Within r²SCAN, solute Ru atoms in hexagonal tantalum(III) nitride (No. 187) (Δμi ≤ 0 and vacancy E_f ≥ 0 as the only bounds on the rich limits, no limits from other compounds) (remark: this method missed its lab check) is found to have an equilibrium activation energy of diffusion by Ta vacancies, from its most stable site (Ta-rich) of 6.01 eV and an equilibrium activation energy of diffusion by Ta vacancies, from its most stable site (N-rich) of 3.35 eV.
a short-circuited TiN(111)/HfO2(001)/TiN(111) capacitor with a polar Pca2_1 film and Ti-terminated electrodes (single-domain slab with 8 cation planes, rock-salt-structured TiN strained to match it, abrupt contacts, P = 0 for cubic fluorite) was studied in spin-polarized r2SCAN+rVV10 on geometries relaxed without spin (remark: the same calculation in HSE06 missed its lab check), where its electron barrier (interface that the polarization points away from) equals 1.15 eV, its electron barrier (interface that the polarization points toward) equals 1.17 eV, its hole barrier (interface that the polarization points away from) equals 3.82 eV and its hole barrier (interface that the polarization points toward) equals 3.80 eV.
Within HSE06, a missing Si atom near the interface of SiO2 with Si(001) (model 3) (2.0 Å into Si from interface 2, 4-fold Si-coordinated site) (remark: one site in one model; one charge is only metastable; the defect moves or rebonds away from this site; includes a wider rearrangement of the stack; not converged with the cell's size; this method missed its lab check) is found to have a vertical level above valence band of Si (charge -2 to -1) of 1.06 eV, a relaxation energy after the vertical transition (charge -2 to -1) of 0.39 eV and a mass-weighted displacement ΔQ between the charge states (-1/-2) of 2.7 amu^½ Å.
gaseous ReO2F2 (name: difluorodioxorhenium) was studied in ωB97M-V//ωB97X-D3(BJ), where its Re 5d share of the orbital emptied by vertical ionization equals 57 %, its F 2p share of the orbital emptied by vertical ionization equals 18 %, its O 2p share of the orbital emptied by vertical ionization equals 15 %, its Re 6s share of the orbital emptied by vertical ionization equals 6 % and its root-mean-square radius of the orbital emptied by vertical ionization equals 1.4 Å.